First-principles data

Nb2PdPtSi2 (Pmn2_1, orthorhombic)
functional: DFT (PBEsol)
lattice constant a: 3.784 angstrom
b-axis length: 6.398 angstrom
lattice parameter c: 7.378 angstrom
D_calc: 10.11 g cm⁻³
average nearest-neighbour interatomic distance: 2.487 angstrom
shortest Nb–neighbor distance in the first coordination shell: 2.660 angstrom

ordered Si0.5Sn0.5 (Fmmm, orthorhombic), biaxially strained by -3.6% in the (010) plane
functional: GFN1-xTB (tight binding)
remark: doubtful: it relaxed to a cell whose proportions differ from the given one's by over 8%
lowest ω_opt(Γ) (< 0 if imaginary): -40.55 cm^-1